Q: What does rev-vdW-DF2 give for Ti(CH3)Cp2 adsorbed on Si/Ti-terminated Ti5Si3(0001) (remark: the program warned about an electronic state; an adsorbate's ring lies on the surface, and has nearly left its metal; some starts fell apart, so it may be short-lived)?
A: The shortest Ti–Si bond length between adsorbate and surface is 2.62 angstrom, the shortest bond from adsorbate Ti to surface Ti is 2.68 angstrom, the shortest C–Ti bond length between adsorbate and surface is 2.22 angstrom, the largest Ti-C bond length inside the adsorbate is 2.53 angstrom, the longest carbon-carbon bond length in the adsorbate is 1.55 angstrom and the length of the Ti–H bond in the adsorbed state is 2.14 angstrom.